First-principles data

crystal	system	method	remark	result
amorphous SiO2 with 4.1 OH/nm²	reaction O-[C10H23Si]* + HfCp(NMe2)3 → O-Hf(C5H5)(NMe2)2* + [C10H23Si]NMe2 (HfCp(NMe2)3 = (cyclopentadienyl)tris(dimethylamido)hafnium) at a full inhibitor layer of (dimethylamino)dimethyl(octyl)silane (bound by SiMe2(nOct)(NMe2) + H* → SiC10H23* + C2H7N; 2.8 per nm²), less one molecule per cell,, 1.45 nm² supercell	ωB97M-V//r2SCAN+rVV10	not checked against measurements; one patch of a glass that a learned potential made; the reference layer relaxed to a lower form; the slab has a lower form	transition-state energy (relative to the separated reactants) 1.64 eV; activation barrier (from the adsorbed state) 2.63 eV; reaction energy (from the separated reactants to the adsorbed products) 0.42 eV; reaction energy (from the separated reactants to the separated products) -0.02 eV
bare (110) face of tungsten	reaction MoCl5 → MoCl4* + Cl* at a full inhibitor layer of phenylphosphonic acid (bound by PhPO3H2 → PC6H6O3* + ½ H2; 2.0 per nm²), less one molecule per cell,, 1.48 nm² supercell	optB88-vdW//r2SCAN+rVV10	not checked against measurements; from a constrained structure, not a true saddle	transition-state energy (relative to the separated reactants) -5.98 eV; activation barrier (from the adsorbed state) 0.07 eV; shift of the transition-state energy by the inhibitor (inhibited less uninhibited surface, each at its best site) 0.01 eV
amorphous HfO2 with 6.7 OH/nm²	reaction O-H* + Hf(MeCp)2Me(OMe) → O-Hf(MeCp)2(OMe)* + CH4 (Hf(MeCp)2Me(OMe) = methoxo(methyl)bis(methylcyclopentadienyl)hafnium) at a full inhibitor layer of ethanol (bound by EtOH + OH* → C2H5O* + H2O; 5.9 per nm²), less one molecule per cell,, 1.19 nm² supercell	ωB97M-V//r2SCAN+rVV10	not checked against measurements; a spectator ligand has slipped on or left its metal; one patch of a glass that a learned potential made	transition-state energy (relative to the separated reactants) 1.54 eV; activation barrier (from the adsorbed state) 2.64 eV; shift of the transition-state energy by the inhibitor (inhibited less uninhibited surface, each at its best site) 2.03 eV; reaction energy (from the separated reactants to the adsorbed products) -0.40 eV; reaction energy (from the separated reactants to the separated products) -0.40 eV
Ru(0001)-(2×2)-O (0.25 ML, hcp sites)	reaction Ru(EtCp)2 → C14H17Ru* + H* (by C-H scission, with the H going to the surface's O; Ru(EtCp)2 = bis(ethylcyclopentadienyl)ruthenium) at a full inhibitor layer of aniline (bound by aniline → C6H6N* + ½ H2; 4.0 per nm²), 1.76 nm² supercell	rev-vdW-DF2//r2SCAN+rVV10	not checked against measurements; the inhibitors move aside, over an unknown barrier	transition-state energy (relative to the separated reactants) 1.93 eV; activation barrier (from the adsorbed state) 2.52 eV; shift of the transition-state energy by the inhibitor (inhibited less uninhibited surface, each at its best site) 2.50 eV; reaction energy (from the separated reactants to the adsorbed products) 1.49 eV
bare (111) face of copper	reaction Ru(C6H6)(chd) → C12H13Ru* + H* (by C-H scission; Ru(C6H6)(chd) = (benzene)(1,3-cyclohexadiene)ruthenium) at a full inhibitor layer of aniline (bound by aniline → C6H6N* + ½ H2; 5.4 per nm²), less one molecule per cell,, 1.48 nm² supercell	rev-vdW-DF2//r2SCAN+rVV10	not checked against measurements; a higher saddle may lie on the way; an unconfirmed saddle	transition-state energy (relative to the separated reactants) 3.21 eV; activation barrier (from the adsorbed state) 3.80 eV; shift of the transition-state energy by the inhibitor (inhibited less uninhibited surface, each at its best site) 2.90 eV
clean (100) surface of TiN	reaction [C4H9S]* + ZrCp(NMe2)3 → NMe2* + [C4H9S]Zr(C5H5)(NMe2)2 (ZrCp(NMe2)3 = (cyclopentadienyl)tris(dimethylamido)zirconium) at a full inhibitor layer of butanethiol (bound by BuSH → C4H9S* + ½ H2; 5.6 per nm²), 1.78 nm² supercell	r2SCAN+rVV10	not checked against measurements; a structure isn't fully relaxed; from a constrained structure, not a true saddle; the reference layer relaxed to a lower form	transition-state energy (relative to the separated reactants) 6.67 eV; activation barrier (from the adsorbed state) 7.22 eV